rev-vdW-DF2 gives the reaction SiH2SiH2* → 2 SiH2* on Si-terminated ZrSi2(021) (axes c < a < b) (remark: a much lower path may exist) a stretched Si–Si distance of the dissociating bond in the transition state of 2.44 Å, a transition-state imaginary-mode wavenumber with immobile slab atoms, sign dropped of 91 cm^-1, a net QTAIM charge on the adsorbate in the transition state of -0.27 e and a ZPE correction to Ea,fwd of -0.04 eV.

rev-vdW-DF2 predicts that surface reaction Si3H8* → SiH3SiH2* + SiH3* over Si-terminated C54-phase TiSi2(111) pre-covered by 4.4 adsorbed CH3CH(CH3)O per square nanometre (supercell area of 1.36 nm²) (remark: the layer has a lower arrangement that the search missed; the saddle has no imaginary mode on a rigid slab; the surface itself rearranges; counts from the reactant's rearranged layer; the top may be too high, as its layer is in a higher form than the reactant's; the search may have missed a lower arrangement of the layer) has a stretched Si–Si distance of the dissociating bond in the transition state of 2.98 Å, a net QTAIM charge on the adsorbate in the transition state of -0.36 e and a ZPE correction to Ea,fwd of 0.02 eV.

rev-vdW-DF2 predicts that the elementary step SiH3SiH* → SiH3* + SiH* over (Ni,Si)-terminated NiSi(010) indexed with b < a < c (remark: the saddle has no imaginary mode on a rigid slab; the saddle is mainly another motion than the bond's breaking) has a stretched Si–Si distance of the dissociating bond in the transition state of 2.40 Å, a net QTAIM charge on the adsorbate in the transition state of 0.04 e and a ZPE correction to Ea,fwd of -0.02 eV.

rev-vdW-DF2 predicts that Si3H8* dissociation to SiH3SiH2* + SiH3* on Si-precovered CoSi(100) (Co/Si termination, 13.7 Si adatoms nm⁻²) (supercell area of 1.17 nm²) has a stretched Si–Si distance of the dissociating bond in the transition state of 2.63 Å, a transition-state imaginary-mode wavenumber with immobile slab atoms, sign dropped of 288 cm^-1, a net QTAIM charge on the adsorbate in the transition state of -0.04 e and a ZPE correction to Ea,fwd of -0.06 eV.

rev-vdW-DF2 predicts that the reaction Si2Cl6* → 2 SiCl3* on Mo/Si-terminated tetragonal MoSi2(110) (remark: the barrier may be too low, as DFT didn't follow the whole path; it probably has a faster way to split) has a stretched Si–Si distance of the dissociating bond in the transition state of 3.24 Å, a transition-state imaginary-mode wavenumber with immobile slab atoms, sign dropped of 54 cm^-1, a net QTAIM charge on the adsorbate in the transition state of -0.96 e and a ZPE correction to Ea,fwd of -0.02 eV.